fragmentation of the cyclic adsorbate CH(SiI3)CHCHCHCH into Cp and SiI3 adspecies on the nickel-terminated (100) facet of delta-Ni2Si in the b < a < c setting by rev-vdW-DF2 → length of the breaking Si-C bond in the transition state 2.56 Å, magnitude of the TS imaginary frequency with the slab atoms held fixed 73 cm^-1, Q_ads^TS (Bader, net) -0.45 e, zero-point energy correction to the forward activation energy -0.05 eV
reaction Si(CH3)3(N(C(CH3)(NCH(CH3)2))(CH(CH3)2))* → Si(CH3)2(N(C(CH3)(NCH(CH3)2))(CH(CH3)2))* + CH3* on Cu(111) by rev-vdW-DF2 (remark: the surface itself rearranges) → length of the breaking Si-C bond in the transition state 2.47 Å, magnitude of the TS imaginary frequency with the slab atoms held fixed 203 cm^-1, Q_ads^TS (Bader, net) -0.02 e, zero-point energy correction to the forward activation energy -0.02 eV